DFT results

According to DFT (PBEsol), W13Cu3 (Amm2, no. 38) has a calculated electronic band gap of 0.00 eV.
According to r2SCAN meta-GGA, RbIBr2 (R-3m, no. 166) (+2.4% [0001] uniaxial strain) has a hole effective mass (harmonic mean over directions) of 2.151 m0, a strain energy per atom of 0.787 meV atom⁻¹ and a longitudinal stress in uniaxial tension (+) or compression (−) of 0.191 GPa.
At the MACE-MPA-0 (machine-learned potential) level, Sn8AuPdLa4 (Cm, no. 8) shows a polycrystalline shear modulus in the Voigt-Reuss-Hill approximation of 30.34 GPa, a polycrystalline Young's modulus (Hill) of 78.54 GPa, a ν_VRH of 0.294, a longitudinal acoustic velocity (polycrystalline average) of 3.672 km s⁻¹, a polycrystalline shear wave velocity of 1.982 km s⁻¹ and an elastic-constant Debye temperature TD of 217.5 K.
According to PET-OMAD-S (machine-learned potential), Bi2PtPdO8 (P2/m, no. 10) (biaxial ε∥ = +0.5%, (100) plane) has a V/N of 12.9 A^3/atom.